Formula	Space group	System	Theory	Remark	Result
MgNi2Ga	No. 123	(110) surface, 8.3 Å film	r²SCAN+rVV10	doubtful	density of states N(E) averaged over approximately E_F ± 0.2 eV 0.459 states/eV per atom
Y2ZnIn	P4/mmm	-	vdW-DF-cx	-	density of states N(E) averaged over approximately E_F ± 0.2 eV 0.747 states/eV per atom; mean Fermi speed 3.207 10⁵ m/s
Zr4TiC5	No. 139	-	r²SCAN+SOC	-	density of states N(E) averaged over approximately E_F ± 0.2 eV 0.124 states/eV per atom
Ta2WMo2	No. 42	(010) surface, 4.6 Å film	DFT (PBEsol)	-	density of states N(E) averaged over approximately E_F ± 0.2 eV 1.221 states/eV per atom
Hf3TaNi2	No. 42	(110) surface, 4.4 Å film	DFT (PBEsol)	-	density of states N(E) averaged over approximately E_F ± 0.2 eV 1.319 states/eV per atom
MgYAuAg	-	slab cut parallel to the (110) plane, about 7 Å thick, with Hg for the outermost Ag	r2SCAN meta-GGA	-	density of states N(E) averaged over approximately E_F ± 0.2 eV 0.735 states/eV per atom
TiPt3Si6	No. 156	(11-20) surface, 7.6 Å film	DFT (PBEsol)	-	density of states N(E) averaged over approximately E_F ± 0.2 eV 0.473 states/eV per atom
Ti5In4	-	slab cut parallel to the (110) plane, about 7 Å thick, with Sn for the outermost In	HSE06 hybrid DFT	-	density of states N(E) averaged over approximately E_F ± 0.2 eV 0.567 states/eV per atom